Simulation summary

crystal	space group	system	theory	result	experimental value
orthorhombic KSrNbWO6	#47	-	optB86b-vdW	magnetic moment 0.0 μB/atom	-
orthorhombic MgSeO4	#74	-	HSE06	calculated Eg 5.2 eV	-
Nb2ON2F	Cmmm	-	r2SCAN	ρ_calc 5.80 g cm⁻³; decomposition energy (negative if stable) 16 meV/atom; cohesive energy per atom 6.39 eV per atom; DOS(EF) 0.16 per eV per atom	-
Cu3GaS4	I-42m	element: S, hole: whole	r2SCAN, with a whole hole	position of the first maximum in the first derivative of the full-core-hole S K-edge XAS spectrum 2469.0 eV; photon energy of the first S K-edge NEXAFS peak (FCH) 2469.6 eV; σ_abs at the first S K-edge XAS peak (FCH) 0.033 Mb; S K-edge XANES main peak position with a full core hole 2475.6 eV	-
rhombohedral Sb2Se3	-	-	rev-vdW-DF2	magnetic moment 0.0 μB/atom	-
Mn2PdO6	Pnma	-	PBEsol+DMFT at 600 K with no U on the anions, paramagnetic, at long wavelengths	n(ω→0) from DMFT 3.23	-
MgSnTe2	P4/mmm	-	HSE06	calculated Eg 0.0 eV	-
layered LiCoO2	R-3m	-	r2SCAN+U+rVV10	ρ_calc 5.15 g cm⁻³; decomposition energy (negative if stable) -59 meV/atom	density 5.05 g/cm³ (layered rhombohedral)